{"formula": "rhombohedral ordered InP0.25Sb0.75", "sg": "R3m", "case": "(0001) plane strained biaxially by -4.5%, remaining dimensions unchanged", "xc": "r2SCAN", "remark": "without LO-TO splitting", "maximum zone-center phonon frequency (no LO-TO splitting) [1/cm]": 324}